marcasite-type RuSb2 (Pnnm), under -2.4% of biaxial strain in the (001) plane; LDA; calculated energy gap between occupied and unoccupied states 0.000 eV
Hg2Zn2STe3 (Pm); PBE; calculated energy gap between occupied and unoccupied states 0.000 eV
GeSi5 (Imm2), neutral Si vacancy (next to 2 Ge and 2 Si), 30-atom cell; rev-vdW-DF2; calculated energy gap between occupied and unoccupied states 0.000 eV
Pb2SSe (Pmmm), neutral selenium monovacancy, under +0.75% of biaxial strain in the (100) plane ({110} on the underlying cubic axes), 32-atom cell; PBEsol; calculated energy gap between occupied and unoccupied states 0.000 eV
In2PBr (Pmn21); rVV10; calculated energy gap between occupied and unoccupied states 0.172 eV
Co4GeSi3 (R3); BLYP; calculated energy gap between occupied and unoccupied states 0.000 eV
Au2P3 (C2/m); HSE06; calculated energy gap between occupied and unoccupied states 0.100 eV
Pb2Sn4Se3Te3 (P2/m); PBE; calculated energy gap between occupied and unoccupied states 0.038 eV
Ge7Si3 (R3m), neutral silicon monovacancy (site 3 of 3), 30-atom cell; PBE; calculated energy gap between occupied and unoccupied states 0.000 eV
Al2AsSb (P3m1), aluminum-site zinc (site 1 of 6), 16.7% Zn; PBEsol; calculated energy gap between occupied and unoccupied states 0.000 eV
Mo2S3Te (Imm2), Sb substituting for Mo (next to 2 S and 4 Te), 1 in 8; optB88-vdW; calculated energy gap between occupied and unoccupied states 0.000 eV
HfSn2S5Se (P3m1), sulfur-site antimony (site 1 of 5), 5% Sb; PBE (remark: doubtful: the moment doesn't fit the electron count, so bands are partly filled on this k-mesh); calculated energy gap between occupied and unoccupied states 0.000 eV